r2SCAN with HSE06's shift predicts that melt-quenched amorphous 33.3In2O3-46.7ZnO-13.3SnO2-6.7ZrO2 (mol%) (remark: a learned potential made the glass) has a refractive index at 633 nm of 2.122.
r2SCAN+rVV10 gives amorphous Hf78W22 oxide (remark: a learned potential made the glass) a density of 8.284 g/cm³, a Young's modulus of 107 GPa, a mean coordination of the cations of 6.15, a mean bond length of 2.058 Å and a formation energy of -3.30 eV/atom.
r2SCAN with HSE06's shift gives amorphous silicon boron oxynitride (B/(Si+B) = 0.22, N/(N+O) = 0.54) (remark: a learned potential made the glass) a computed Tauc gap of 4.59 eV and a refractive index at 633 nm of 1.744.
r2SCAN meta-GGA predicts that amorphous Hf0.52Ta0.27Al0.21O2.03 (remark: a learned potential made the glass) has a static dielectric constant of 17.2.
r2SCAN meta-GGA gives amorphous Nb0.71Ti0.19Ta0.1O2.4 (remark: a learned potential made the glass) a static dielectric constant of 27.1.
r2SCAN with HSE06's shift predicts that amorphous Sb27As17Si12Se44 (remark: a learned potential made the glass; this method failed a lab check: Tauc gap, between like materials) has a computed Tauc gap of 1.19 eV.
r2SCAN+rVV10 predicts that amorphous In59Sn22W19 oxide (remark: a learned potential made the glass) has a density of 7.005 g/cm³, a Young's modulus of 108 GPa, a mean coordination of the cations of 5.74, a mean bond length of 2.089 Å and a formation energy of -1.90 eV/atom.
r2SCAN+rVV10 predicts that amorphous aluminum boron oxynitride (B/(Al+B) = 0.2, N/(N+O) = 0.34) (remark: a learned potential made the glass) has a density of 2.994 g/cm³, a Young's modulus of 162 GPa, a mean coordination of the cations of 4.11, a mean bond length of 1.778 Å and a formation energy of -2.41 eV/atom.
r2SCAN with HSE06's shift predicts that amorphous Al0.61Zr0.39O1.7 (remark: a learned potential made the glass) has a computed Tauc gap of 5.43 eV and a refractive index at 633 nm of 1.913.
r2SCAN+rVV10 predicts that amorphous La0.8Hf0.2O1.6 (remark: a learned potential made the glass) has a density of 6.746 g/cm³, a Young's modulus of 83.0 GPa, a mean coordination of the cations of 6.35, a mean bond length of 2.394 Å and a formation energy of -3.71 eV/atom.
r2SCAN+rVV10 predicts that amorphous Te0.58S0.26Sb0.16 (remark: a learned potential made the glass) has a density of 5.186 g/cm³, a Young's modulus of 20.5 GPa, a mean coordination of 2.32, a mean bond length of 2.687 Å and a formation energy of 0.00916 eV/atom.
r2SCAN+D3 gives amorphous Te0.424S0.346Ge0.12As0.11 (remark: a learned potential made the glass) a computed gap without tail states of 1.30 eV.